[PET-OMat-S (machine-learned potential)] TaCoNi (I4mm) (remark: without LO-TO splitting): highest Γ-point phonon frequency = 235 cm^-1
[r2SCAN+SOC] BaMgPt2In (I-4m2), Ge incorporated on the In sublattice (Ge_{In}), 1/5 substitution: substitutional energy = 0.10 eV
[LDA] Ir2O2F3, film, in (001) orientation,, ≈11-Å-thick layer with the outermost F substituted by Br, indices in the ordered crystal's lattice basis: spin polarization ratio near the Fermi energy = 8.70 %, maximum local spin moment = 0.559 μ_B
[r²SCAN] Mg6GaSn (P4/mmm), neutral Ga on the Mg site (Ga_{Mg}) (next to 8 Mg and 4 Sn), 32-atom host supercell: mean outward relaxation of the nearest neighbours around the defect = -0.021 angstrom, displacement d_max of the most displaced host atom = 0.056 angstrom
[PBEsol] Ba2Sc2Sb2P (I4/mmm): cell volume per atom = 30.1 Å^3/atom
[HSE06] CoNiGe, film, in (10-10) orientation,, ≈11-Å-thick layer with the outermost Co substituted by Ru, indices in the ordered crystal's lattice basis: theoretical bandgap = 0.00 eV
[PBEsol] MnPtCo2Ni4B8 (Cm): cell volume per atom = 8.1 Å^3/atom
[PBEsol] CaTi2In2Ga2 (Imm2): formation enthalpy = -0.36 eV/atom
[r2SCAN+SOC] Pt4Pd3Al (C2/m), In substituting for Al, 1 in 4 (remark: doubtful: it includes the strain energy of another functional's geometry): substitutional energy = 1.24 eV
[r²SCAN] Ta3TiVC5 (R3m), neutral C monovacancy (v_{C}) (site 3 of 5), 40-atom host supercell: electronic DOS in a window of about ±0.4 eV centered on the Fermi energy = 0.345 states/eV per atom
[PBEsol] CaTiF6(110) surface (Fm-3m), film thickness 11.6 Å: ionization potential (IP) = 8.75 eV
[PBEsol] Sr2PtZn(010) surface (P2_1/m), film thickness 8.8 Å: surface energy = 0.70 J/m2